Q: What does one-shot HSE06 on r²SCAN+rVV10 orbitals and geometries give for a freestanding (100)-oriented Hf₀.₅Zr₀.₅O₂ thin film 6 cation layers thick, cut from the ferroelectric orthorhombic Pca2_1 phase (unpassivated surfaces, +3% equibiaxial strain, polar direction c, Hf and Zr ordered in alternate layers) (remark: not checked against measurements; it may have no barrier to the lower form; only metastable; the k-mesh can miss a band edge)?
A: The electron affinity of the positive polar surface is 2.63 eV.

Task: estimate the r²SCAN on r²SCAN+rVV10 geometries result for an O atom (bonded to C, and to Hf of the surface) of intact adsorbed RuCpEt(CO)2 on hydroxylated monoclinic HfO2(-111), with 2.3 terminal OH and 2.3 bridging OH per nm² (coverage 0.76 per nm²).
Answer: ground-state q_Bader(O) -1.22 e, atoms-in-molecules (AIM) charge on O with the core vacancy present and its charge counted -0.75 e and screening electrons gained by the adsorbate with the core hole (Bader count, which overstates charge transfer) 0.12

Task: estimate the r²SCAN result for interstitial N near the interface of Si4O5N2 on Si(001) (1.5 Å into the Si from interface 2, bonded to 3 Si at charge +1, bonded to 2 Si at charge -1, Fermi level at the VBM of Si, against N2 molecules) (remark: one site in one model; includes a wider rearrangement of the stack; its rebonding leaves an atom further out short of a bond; not checked against measurements).
Answer: defect formation energy in charge state 0 -0.15 eV

Q: What does HSE06 ΔSCF on r²SCAN+rVV10 geometries give for an O atom (in C4H10AlO4; bonded to H and O; accepting an H bond from O, donating an H bond to O) of the adsorbed product of the step O-AlMe(OiPr)* + O3 → O-AlMe(OCMe2-OOOH)* (earlier: AlMe2(OiPr) monomer binds at O-H and loses Me as CH4) on hydroxylated α-Al₂O₃(0001) surface with 15.3 bridging OH groups per nm² (surface coverage 0.73 nm⁻²) (remark: its lab check passed, but had no case like this; the product may have lower forms; less sure, as electrons probably drifted into a level that the hole pulls down)?
A: The O 1s core ionization energy (relative to the vacuum level of the surface with no adsorbate, calibrated using one experimental peak) is 537.60 eV and the ΔEB(O 1s) relative to the substrate line is 3.45 eV.

Q: What does r²SCAN+rVV10 give for RuO4 adsorbed on bare CoSi2(111), ending in a Si-Co-Si trilayer (coverage 0.91 per nm², reacted: split into RuO3 (on Co and Si) and O (on Co and Si), 1 Ru-O bond opened) (remark: not checked against measurements; other products may be lower)?
A: The energy of reactive adsorption from the gas phase, negative for exothermic adsorption is -8.26 eV.

Q: What does PBEsol on HSE06 geometries give for interstitial Rh in β-Si3N4 (P63/m) (charge +1, spin 1, about S6 symmetry, nucleus: Si with 4 N at 1.72 to 1.76 Å, 3.47 Å from the atom with the most spin, mean of 6 alike) (remark: the isotropic part lacks core polarization)?
A: The Fermi-contact hyperfine coupling a for silicon-29 is 1.59 MHz and the b(²⁹Si) (A∥ = a + 2b) is -0.29 MHz.

Q: What does PW6B95-D3(BJ)//ωB97X-D3(BJ) give for the gas-phase protolysis SiF4 + H2O2 → SiF3OOH + HF?
A: The ΔrH(298 K) is 52.8 kJ mol⁻¹.

Q: What does RPBE//rev-vdW-DF2 give for the reaction SiH2OCH(CH3)2* → CH3CH(CH3)O* + SiH2* on Si/Ti-terminated C54-TiSi2(131) (axes a < b < c)?
A: The activation energy from the adsorbed reactant is 0.19 eV.

Task: estimate the HSE06 result for an O vacancy in the near-interface region of SiO₂ on polar-face Al₀.₂₅Ga₀.₇₅N (5.9 Å into the amorphous SiO2 from interface 1, the metal face, (0001), of Al0.25Ga0.75N against SiO2, total charge +1, reaction: among the atoms of Si-H-Si, a step that breaks O-Si and Si-H and forms Ga-O and O-H) (remark: one path at one site in one model; may include a change elsewhere in the stack; not checked against measurements).
Answer: ΔE = E_final − E_initial 3.19 eV

Task: estimate the ωB97M-V/SMD//B3LYP-D4 result for hydrolytic Si–N scission mediated by aqueous NH₃ in a Si(NH₂)F₂-N(SiH₃)₂ cluster representing silicon nitride (microsolvated by 3 extra waters, 1 mol/L etchant, associative route, not the most favorable path found) (remark: this method missed its lab check; ωB97M-V's Si-N barriers are far below those from measured etch rates).
Answer: ΔG‡(25 °C, largest rise from reactants or any earlier minimum) 38.0 kJ mol⁻¹

Task: estimate the rev-vdW-DF2 result for an ordered monolayer of the thiol C10H5F17S (R-SH → RS* + ½ H2, R = 1H,1H,2H,2H-perfluorodecyl) on clean Pd(111) (grafting density 3.81 molecules/nm², 1 per simulation cell) (remark: this kind of calculation missed its lab check; r2SCAN+rVV10's magnetism here may be an artefact).
Answer: monolayer thickness d between the uppermost atoms of the uncoated substrate and of the molecules, neglecting H 15.5 Å

Task: estimate the ωB97M-V//ωB97X-D3(BJ) result for the gas-phase oxidative addition PtCl2(CO) + SiHCl3 → PtH(SiCl3)Cl2(CO) (remark: this method missed its lab check on activation energies).
Answer: activation enthalpy ΔH‡ at 298 K for the singlet pathway from isolated reactants -35.4 kJ mol⁻¹

Q: What does rev-vdW-DF2 give for a Si₂H₆ adsorbate on Si-terminated TaSi₂(101̄2) bearing 9.2 Cl atoms nm⁻² (simulation cell of 1.53 nm² in the surface plane) (remark: the surface itself rearranges; the layer rearranges into a lower form than its reference; it may split as it lands; may include a further rebuilding of the surface; the layer is metastable)?
A: The Bader charge on the adsorbate (net) is 0.01 e, the work function shift upon adsorption is 0.05 eV and the highest adsorbate normal-mode frequency (harmonic approximation) is 2175 cm^-1.

Q: What does HISS give for Si_i near the SiO₂/Si₃N₄ interface (a-SiO₂, 4.9 Å from interface 2, bonding 3 O (charge +4) / 1 O + 2 Si (charge -2)) (remark: one site in one model; shallow levels aren't counted; includes a wider rearrangement of the stack; probably a metastable form; the defect moves or rebonds away from this site; its depth differs with its charge)?
A: The most stable defect charge state with the Fermi energy at the amorphous Si₃N₄ valence-band edge is 4 e.

Task: estimate the HSE06-D3(BJ)//r²SCAN+rVV10 result for the reaction Co(PEt3)* + 2 Cl* → CoCl2(PEt3)(g) at the added Co atom (originally bonded to 4 Cl) on CoCl₂(101̄4) plus one CoCl₂ unit (lateral cell area of 1.49 nm²) (remark: not checked against measurements; another spin state is close in energy).
Answer: E_des of the etch product 2.16 eV

Task: estimate the GGA-PBEsol result for Mg diffusion along the Σ3(112)[11̄0] symmetric tilt GB in fcc Cu (remark: the same calculation in r2SCAN missed its lab check).
Answer: Em(Mg_Cu–V_Cu) along [11̄0] 0.60 eV, Em(Mg_Cu–V_Cu) along [111̄] 1.10 eV, Em of the Mg interstitial/interstitialcy along [11̄0] 0.75 eV and Em of the Mg interstitial/interstitialcy along [111̄] 1.01 eV

Task: estimate the RPBE//rev-vdW-DF2 result for the reaction HCOOH* → HCO* + OH* on Ru(0001) precovered with 1.3 hfac per nm² (1.59 nm² cell, hfac: hexafluoroacetylacetonate) (remark: any barrier to entering the layer is left out).
Answer: TS energy vs. gas-phase reactant 0.42 eV

Task: estimate the r²SCAN on HSE06 geometries result for a C-on-Si antisite paired with a Cl substitutional on C in 4H-silicon carbide (P6₃mc) (4H polytype, charge 0, spin 1/2, on the hexagonal site of C and the quasi-cubic site of Si, about Cs symmetry, nucleus: C with 4 Si at 1.88 to 1.89 Å, 4.4 Å from the atom with the most spin).
Answer: integrated spin magnetization in the atom's Voronoi volume 0.016 electrons

Task: estimate the r²SCAN-D4/SMD//B3LYP-D4 result for the aqueous cleavage of the Ti-N bond of Ti(OH)3-NHTi(OH)3 (a cluster model of the oxidised surface of a nitride of Ti) by Cl⁻ (3 further explicit waters, etchant at 1 mol/L, a path on which the metal first binds the new group) (remark: this method missed its lab check; includes the metal's uptake of water; the metal may hold too few waters; forms with a further bridge, which can be much lower, were left out).
Answer: Gibbs energy change ΔG for forming the prereaction complex from the separated reactants at 25 °C -25.8 kJ mol⁻¹, G(TS1) − G(separated reactants) for Ti–Cl formation at 25 °C -12.7 kJ mol⁻¹, G_rel of the intermediate after coordination of a new non-water ligand to the metal and before bond cleavage (25 °C, reference: separated reactants) -26.0 kJ mol⁻¹, Gibbs free energy of TS2 (Ti–N bond cleavage) relative to the separated reactants at 25 °C -4.0 kJ mol⁻¹ and ΔG of the product complex vs. separated reactants (25 °C) -80.8 kJ mol⁻¹

Task: estimate the GGA-PBEsol result for polar Pca2₁ orthorhombic ZrO₂ (-2% biaxially strained (101) film, homogeneous polarization reversal, O ions traversing the metal planes, Pbcm path) (remark: the same calculation in r2SCAN+rVV10 missed its lab check; real films switch at far lower fields).
Answer: forward intrinsic coercive field (maximum-slope estimate from the switching path) 12.8 MV/cm and intrinsic coercive field from max. dE/dP along the path, backward switching 12.7 MV/cm

Q: What does HSE06 on r²SCAN+rVV10 geometries give for Ga/Lu co-substituted wurtzite AlN with cation-site fractions of 12.5% Ga and 12.5% Lu (unstressed, disorder represented by a single Al₃₆Ga₆Lu₆N₄₈ quasirandom cell) (remark: this method missed its lab check)?
A: The calculated energy gap (counting any defect levels) is 4.69 eV.

Q: What does ωB97M-V//ωB97X-D3(BJ) give for gaseous Fe(C6H6)(C4H6) (name: (benzene)(butadiene)iron) (remark: the ion is at best metastable)?
A: The proportion of Fe 3d character in the extra electron's orbital in the optimised anion structure is 92 % and the root-mean-square orbital radius r_rms of the excess electron (relaxed anion) is 1.1 Å.

Task: estimate the LAK with a full core hole on r²SCAN geometries result for an O atom (neighbours Ga at 1.94 Å (which has 5 O), Ga at 2.09 Å (5 O), In at 2.17 Å (6 O), In at 2.22 Å (5 O)) in non-crystalline In-Ga oxide of metal composition In:Ga = 2:1 (pristine structure from quench run 1, 1 eV line broadening, absolute energy scale set by the measured peak of ZnO) (remark: not checked against measurements; a learned potential made the glass).
Answer: O K-edge σ_abs at peak 1 of 3 1.42 Mb, σ_peak (O K-edge, 2nd of 3 peaks) 0.66 Mb and O K-edge absorption cross section at the 3rd of 3 peaks 0.74 Mb

Task: estimate the binary-encounter-Bethe (BEB) theory on G0W0 levels//ωB97X-D3(BJ) result for gaseous NH2I (name: iodoamine) (remark: not checked against measurements).
Answer: total electron ionization cross section at 70 eV 8.15 Å², total electron ionization cross section at 100 eV 7.64 Å², total electron ionization cross section at 200 eV 5.77 Å², total electron ionization cross section at 500 eV 3.26 Å² and total electron ionization cross section at 1000 eV 1.94 Å²

Q: What does B3LYP-D4/C-PCM give for TS1 for HF-induced cleavage of the Si-Si bond of the Si cluster model SiF₃-SiH(SiH₃)₂ in water (3 further explicit waters, etchant at 1 mol/L, associative path; at this point: Si-F forms and H transfer)?
A: The distance between the central Si and the leaving Si is 2.321 Å, the absolute value of the imaginary frequency is 57 cm^-1, the d(Si–F) of the forming bond is 2.575 Å and the attack angle relative to the bond to the leaving group is 75 °.

Q: What does HISS give for a vacant Sn site in rutile stannic oxide (net spin moment: 0 μB for charge 0, 1 μB for charge -1, metastable defect configuration for charge 0) (remark: the same atoms are lower as another defect; a lower electronic state was found; one vibration describes it poorly; such barriers missed their lab check, and real ones can be far lower)?
A: The classical barrier for electron capture at charge state 0 (configuration-coordinate diagram) is 0.66 eV and the Eb,p (classical, CC diagram, q = -1 before capture) is 0.07 eV.

Q: What does DD-r²SCAN give for S on N's site next to a vacancy of N in wurtzite GaN (P63mc) (in its lowest form at each charge) (remark: not checked against measurements)?
A: The V_rel (q = 0) is 10.9 Å^3, the biaxial strain coefficient of the formation energy, (001) plane, tensile strain positive, charge state q = 0 is -135 meV/%, the rate of change of the formation energy with uniaxial-stress tensile strain along [100], q = 0, lowest value over orientations is -94 meV/% and the dE_f/dε for uniaxial stress ∥ [100] (ε > 0 in tension, q = 0, max. over orientations) is 52 meV/%.

Task: estimate the LDA on r²SCAN+rVV10 geometries result for a freestanding (100)-oriented Hf₀.₅Zr₀.₅O₂ thin film 6 cation layers thick, cut from the ferroelectric orthorhombic Pca2_1 phase (P ∥ c, alternating Hf/Zr planes, 1×2 supercell, unpassivated, 2 Sm_Hf + 1 V_O per 51 Å² cell, dopants in the topmost cation layer of the face with the lower pre-doping vacuum level) (remark: the same calculation in r2SCAN+rVV10 missed its lab check; the doped film is only metastable; the doped film is only metastable with the dopants in the middle; includes a rearrangement of a face with the dopants in the middle).
Answer: ΔE_seg from the slab center, negative if favorable -0.738 eV per Sm

Q: What does rev-vdW-DF2 give for AlH3(N(CH3)3) adsorbed on Al/Rh-terminated RhAl(110) precovered with 11.9 F per nm² (1.01 nm² cell) (remark: the surface itself rearranges; the layer rearranges into a lower form than its reference; an adsorbed state may be short-lived; it may split as it lands; the layer has a lower arrangement that the search missed; may include a further rebuilding of the surface)?
A: The longest Al-H bond length in the adsorbate is 1.88 Å.

Q: What does r²SCAN+rVV10 give for an individual palladium atom adsorbed on TiN(111) with a full oxygen adlayer continuing the nitrogen sublattice (remark: an idealized termination)?
A: The distance to the closest O atom at the transition state for the easiest surface hop is 2.21 Å, the Δz from the clean surface's topmost atom, at the saddle point of the hop with the lowest activation energy is 1.30 Å, the q_Bader at the saddle point of the easiest hop is 0.34 e and the abs(ms) of the adatom from Hirshfeld partitioning, saddle point of the lowest-barrier hop is 0.00 μ_B.

Q: What does r²SCAN give for an O atom (bonded to 1 In, 2 Ga and 1 Zn; 2.65 Å from the defect) at an O vacancy with one H 2.3 Å away (charge -1; as H on metal; the missing O was bonded to 3 In and 1 Ga; the metals nearest to the vacant site are In at 1.9 Å, In at 1.9 Å, Ga at 2.1 Å, In at 2.6 Å and Ga at 3.6 Å) in amorphous InGaZnO₄ (remark: not checked against measurements; a learned potential made the glass; it may ionize in a larger cell; metals trap two of the electrons, and in HSE06 such forms are almost never as stable as charge +1; without the cell's charged background, about 0.2 eV higher per unit of positive charge; with the core hole its sign may differ)?
A: The O 1s binding energy shift in the initial-state approximation, relative to the O mean in the pristine film is 0.69 eV and the initial-state contribution to the O 1s binding energy shift, referenced to the same atom with no defect present is 0.15 eV.

Task: estimate the PBEsol on rescaled r²SCAN geometries result for Ar at a vacancy trap on the Co sublattice of CoAl (cobalt aluminide) (Pm3̄m) (Ar with 8 Al and 6 Co neighbors) (remark: not checked against measurements; run without spin, though r2SCAN would give the crystal moments; the small cell strains the interstitial, raising its energy).
Answer: Eb of interstitial Ar to the vacancy (no ZPE, Eb > 0 for attraction) 5.09 eV and Ar–vacancy binding energy (relative to interstitial Ar, positive for attraction, with r2SCAN ZPE correction) 5.12 eV